DFT results

## GaBAs2 (R3m), -1.5% biaxial strain in the (0001) plane
DFT-r2SCAN results
atomic volume: 17.7 Å³/atom

## rock-salt NbC (Fm-3m), at 6 GPa
DFT-r2SCAN results
electronic density of states near the Fermi level (within about 0.2 eV): 0.346 states/eV per atom
Fermi velocity averaged over the Fermi surface: 8.586 10⁵ m/s
direction-averaged ωp: 7.777 eV
direction-averaged ρλ: 7.068 10⁻¹⁶ Ω m²